Simulation summary

V3NbC3Si [Immm] by r2SCAN -> average volume per atom 11.0 Å3/atom
AlGaIn2N4 [No. 7], biaxial ε_∥ = -0.8%, (001) plane by PBE -> average volume per atom 13.4 Å3/atom
Fe2Si [No. 194], external pressure of 6 GPa by MACE-MPA-0 (machine-learned potential) -> average volume per atom 10.9 Å3/atom
CNNb2 [No. 65], Cmmm configuration by PET-OMAD-S (machine-learned potential) -> average volume per atom 10.8 Å3/atom
N5V4Zr [No. 71], uniaxial [100] strain of +2.4% by PBEsol -> average volume per atom 9.3 Å3/atom
Hg2SeTe [No. 160], uniaxial [0001] strain of -1% by PET-OMat-S (machine-learned potential) -> average volume per atom 33.7 Å3/atom
TaNb3C2N2 [Pmm2], +0.5% biaxial strain in the (001) plane by PBEsol -> average volume per atom 11.0 Å3/atom
GaInS2 [No. 31] by PET-MAD-S 1.6 (machine-learned potential) (remark: doubtful: it relaxed to a cell whose proportions differ from the given one's by over 8%) -> average volume per atom 23.2 Å3/atom
Ge4Se3Te [No. 160], external pressure of 8 GPa by MS2 -> average volume per atom 20.5 Å3/atom
GeO8Si2Sn [No. 71] by CHGNet 0.3.0 (machine-learned potential) -> average volume per atom 9.5 Å3/atom
CaHfNi2C2 [P-4m2] by AM05 -> average volume per atom 14.0 Å3/atom
Cu3LiO2 [No. 166], external pressure of 2.5 GPa by PET-OMAD-S (machine-learned potential) -> average volume per atom 12.0 Å3/atom